Calculated properties

At the LAK level, Pb2FeNbO6 (space group Pmm2, No. 25) (NM calculation) (remark: doubtful: it includes the strain energy of another functional's geometry) shows an energy relative to the ferromagnetically initialized state of 1942 meV per Fe atom.
According to LAK, FeNbO4 (space group Cmmm, No. 65) (magnetic moments reversed on every other (110) plane) (remark: doubtful: it includes the strain energy of another functional's geometry) has an energy relative to the ferromagnetically initialized state of -26.44 meV per Fe atom.
At the r2SCAN meta-GGA level, Ba2FeNbO6 (space group P4/mmm, No. 123) (magnetic moments reversed on every other (100) plane) (remark: doubtful: it includes the strain energy of another functional's geometry) shows an energy relative to the ferromagnetically initialized state of -89.27 meV per Fe atom.
According to DFT (PBE), kagome FeGe (magnetic moments reversed on every other (0001) plane) (remark: doubtful: it includes the strain energy of another functional's geometry) has an energy relative to the ferromagnetically initialized state of -9.51 meV per Fe atom.
At the DFT (PBE) level, HfFe2 (space group Fd-3m) (no spin) (remark: doubtful: it includes the strain energy of another functional's geometry) shows an energy relative to the ferromagnetically initialized state of 181.8 meV per Fe atom.
At the DFT (PBEsol) level, FePd (space group R-3m, No. 166) (NM calculation) (remark: doubtful) shows an energy relative to the ferromagnetically initialized state of 598.8 meV per Fe atom.
According to DFT (PBE), Fe3Se4 (space group C2/m, No. 12) (magnetic moments reversed on every other (010) plane) (remark: doubtful: it includes the strain energy of another functional's geometry) has an energy relative to the ferromagnetically initialized state of 41.05 meV per Fe atom.
At the DFT-LDA level, B27 FeB (NM calculation) (remark: doubtful: it includes the strain energy of another functional's geometry) shows an energy relative to the ferromagnetically initialized state of 70.86 meV per Fe atom.
At the DFT (PBE) level, cubic perovskite SrFeO3 (space group Pm-3m) (no spin) (remark: doubtful: it includes the strain energy of another functional's geometry) shows an energy relative to the ferromagnetically initialized state of 1212 meV per Fe atom.
At the DFT (PBE) level, inverse trirutile Fe2TeO6 (magnetic moments reversed on every other (100) plane) (remark: doubtful: it includes the strain energy of another functional's geometry) shows an energy relative to the ferromagnetically initialized state of -2.69 meV per Fe atom.
At the DFT (PBE) level, spinel GeFe2O4 (NM calculation) shows an energy relative to the ferromagnetically initialized state of 915.5 meV per Fe atom.
According to LAK, LaBiFe2O6 (space group R32, No. 155) (NM calculation) (remark: doubtful: it includes the strain energy of another functional's geometry) has an energy relative to the ferromagnetically initialized state of 1232 meV per Fe atom.
At the DFT-LDA level, SbFeO3 (space group R3c) (spins alternating (0001) planes) (remark: doubtful) shows an energy relative to the ferromagnetically initialized state of -114.5 meV per Fe atom.
According to WC, FeSb (space group P63/mmc) (spins alternating (0001) planes) (remark: doubtful: it includes the strain energy of another functional's geometry) has an energy relative to the ferromagnetically initialized state of 108.8 meV per Fe atom.
At the r2SCAN meta-GGA level, FeB2N3 (space group R32, No. 155) (magnetic moments reversed on every other (10-10) plane) (remark: doubtful: it includes the strain energy of another functional's geometry) shows an energy relative to the ferromagnetically initialized state of -246.1 meV per Fe atom.
According to r2SCAN meta-GGA, RbFe2Bi2 (space group I4/mmm, No. 139) (magnetic moments reversed on every other (100) plane) (remark: doubtful: it includes the strain energy of another functional's geometry) has an energy relative to the ferromagnetically initialized state of 142.0 meV per Fe atom.